Q: What does RPBE//r²SCAN+rVV10 give for the reaction PH2* + H* → PH* + H2(g) (elimination from an adsorbed fragment; the group's H leaves with the other site's H) at the two atoms of one dimer (Ge-PH2 and Ge-H) on otherwise H-terminated Ge(001)-(2×1) (cell cross-section 2.56 nm² parallel to the surface) (remark: not checked against measurements; the path's product lies well above the lowest)?
A: The energy barrier of the reverse surface reaction, from adsorbed products is 0.05 eV.